At the PBE0-D3(BJ)//ωB97X-D3(BJ) level, the gas-phase abstraction HfF4 + GeH3 → HfF3 + GeH3F (remark: the same calculation in ωB97M-V missed its lab check on transition metals' reaction enthalpies; strong spin-orbit coupling is left out) shows an enthalpy of reaction at 298 K of 128.5 kJ mol⁻¹.
At the PW6B95-D3(BJ)//ωB97X-D3(BJ) level, the gas-phase proton-transfer reaction SiH₂Cl₂ + HBr → SiHBrCl₂ + H₂ shows an enthalpy of reaction at 298 K of -77.4 kJ mol⁻¹.
At the r2SCAN-D4//ωB97X-D3(BJ) level, the gas-phase addition MoO2(acac)2 + Si2H6 → MoO(SiH3O)(SiH3)(acac)2 (acac: acetylacetonate) (remark: not checked against measurements; a species has a lower, rearranged form) shows an enthalpy of reaction at 298 K of -21.3 kJ mol⁻¹.
According to CCSD(T)//ωB97X-D3(BJ), the gas-phase protolysis Si(CH3)(N(CH3)2)(NH2)2 + NH3 → Si(N(CH3)2)(NH2)3 + CH4 has an enthalpy of reaction at 298 K of -71.0 kJ mol⁻¹.
At the r2SCAN-D4//ωB97X-D3(BJ) level, the gas-phase protolysis Ru(acac)2(CO)2 + HI → Ru(acac)I(CO)2 + Hacac (Hacac: acetylacetone (enol), acac: acetylacetonate) (remark: the same calculation in ωB97M-V missed its lab check on transition metals' reaction enthalpies) shows an enthalpy of reaction at 298 K of 39.0 kJ mol⁻¹.
At the r2SCAN-D4//ωB97X-D3(BJ) level, the oxidative addition RhH(PF₃)₃(g) + CH₄(g) → RhH₂(CH₃)(PF₃)₃(g) (remark: the same calculation in ωB97M-V missed its lab check on transition metals' reaction enthalpies) shows an enthalpy of reaction at 298 K of 29.7 kJ mol⁻¹.
According to r2SCAN-D4//ωB97X-D3(BJ), the gas-phase oxidative addition of Si₂H₆ to Rh(Me-amd)(CO)₂, giving Rh(Me-amd)(SiH₃)₂(CO)₂ (Me-amd: N,N'-dimethylacetamidinate) (remark: the same calculation in ωB97M-V missed its lab check on transition metals' reaction enthalpies) has an enthalpy of reaction at 298 K of -58.8 kJ mol⁻¹.
At the ωB97M-V//ωB97X-D3(BJ) level, the gas-phase protolysis Co(Me-amd)2 + HCl → Co(Me-amd)Cl + HMe-amd (HMe-amd: N,N'-dimethylacetamidine, Me-amd: N,N'-dimethylacetamidinate) (remark: this method missed its lab check on transition metals' reaction enthalpies) shows an enthalpy of reaction at 298 K of -38.1 kJ mol⁻¹, a Gibbs free energy change for the reaction at 100 °C and 1 bar of -57.1 kJ mol⁻¹, a Gibbs free energy change for the reaction at 200 °C and 1 bar of -62.6 kJ mol⁻¹, a Gibbs free energy change for the reaction at 300 °C and 1 bar of -68.2 kJ mol⁻¹ and a Gibbs free energy change for the reaction at 400 °C and 1 bar of -73.7 kJ mol⁻¹.